First-principles data

When MgBiS2I (C2/m) is calculated with r2SCANh, the V/N is 26.0 A^3/atom.
We ran PBEsol on Zr2VC2N (P-3m1) and found that its ΔEf is -1.11 eV/atom.
When Bi2SnTe (I-42d) is calculated with LDA (remark: doubtful: it includes the strain energy of another functional's geometry), the ΔEf is 0.29 eV/atom.
When W4Nb3 (R-3m) is calculated with LDA, the V/N is 16.1 A^3/atom.
We ran LDA on ordered Ga0.8Al0.2Sb (I-4) (remark: without LO-TO splitting) and found that its highest-frequency Γ mode without LO–TO splitting is 310 cm⁻¹.
When gallium niobate (I-4m2) (on the lattice of AlNbO4) is calculated with DD-r2SCANH, the computed band-gap energy is 3.77 eV.
We ran r2SCAN+D3(BJ)-ATM on CaSnAs2 (I-42d) (remark: doubtful) and found that its total (electronic + ionic) dielectric constant is 16.2.
When Ca2MgPd2 (Immm) is calculated with r2SCAN, the V/N is 22.6 A^3/atom.
We ran PBEsol on CaZnGeH (P4/nmm) (on the lattice of CaNiGeH) and found that its electronic density of states near the Fermi level (within about 0.2 eV) is 0.238 states/eV per atom.
We ran OFR2 on Ti2N2O (I4/mmm) (remark: doubtful) and found that its average electron effective mass is 0.28 mₑ.
When In5N2P2As (R3m) (+2.4% biaxial strain in the (0001) plane, other dimensions held) is calculated with PBEsol, the min. optical phonon freq. at Γ (imag. as negative) is 34.40 cm⁻¹.
When ordered In0.2Al0.8N (R-3m) (at 8 GPa) is calculated with r2SCAN, the V/N is 8.8 A^3/atom.
When stannite-type Cu2CdSiTe4 (+1.5% biaxial strain in the (001) plane) is calculated with PET-OMAD-S (machine-learned potential), the min. optical phonon freq. at Γ (imag. as negative) is 41.87 cm⁻¹.
When TiCoAg (I4mm) is calculated with PET-OMat-S (machine-learned potential), the min. optical phonon freq. at Γ (imag. as negative) is 134.9 cm⁻¹.
When CaLa2Mg (P4/mmm) (on the lattice of CaLa2Zn) is calculated with PBEsol, the phonon-limited in-plane resistivity ρab at room temperature is 54.96 micro-ohm cm, the ρph(300 K) along c is 69.37 micro-ohm cm, the electron-phonon coupling constant λ is 0.390 and the electron MFP at room temperature is 3.885 nm.
We ran PBEsol on Heusler AuAgZn2 (on the lattice of ScAgZn2) and found that its electronic density of states near the Fermi level (within about 0.2 eV) is 0.244 states/eV per atom, its mean Fermi speed is 14.06 10⁵ m/s, its ħω_p (directional average) is 8.957 eV and its ρ0λ averaged over transport directions is 8.683 10⁻¹⁶ Ω m².
When LaZnAs (P6_3/mmc) is calculated with optB88-vdW, the electronic density of states near the Fermi level (within about 0.2 eV) is 0.344 states/eV per atom.
We ran HISS on Cu3AuSn2 (P-3m1) and found that its computed band-gap energy is 0.00 eV.
When BeAg2TiSe4 (I-42m) is calculated with SevenNet-l3i5 (machine-learned potential), the min. optical phonon freq. at Γ (imag. as negative) is 43.33 cm⁻¹.
When L11 PtCu (R-3m) (+1.5% biaxial strain in the (11-20) plane) is calculated with MS1, the electronic density of states near the Fermi level (within about 0.2 eV) is 0.430 states/eV per atom, the mean Fermi speed is 7.436 10⁵ m/s, the E_strain is 6.006 meV atom⁻¹ and the average of the two in-plane principal stresses (tension taken as positive) is 6.095 GPa.
We ran r2SCAN+rVV10 on BaNiZn (P6_3/mmc) and found that its ΔEf is -0.05 eV/atom.
When HfTiSnS6 (R3) is calculated with r2SCAN+D3(BJ), the average electron effective mass is 0.85 mₑ.
We ran HSE06 on BaHfV2O8 (P-3m1) and found that its ΔEf is -3.04 eV/atom.
When ScLu2AlO6 (C2/m) is calculated with PBEsol, the harmonic average of the effective mass of holes over crystal directions is 1.212 mₑ, the Hill shear modulus is 72.06 GPa, the Hill Young's modulus EH is 191.1 GPa, the νH is 0.326 and the longitudinal acoustic velocity (polycrystalline average) is 5.970 km/s.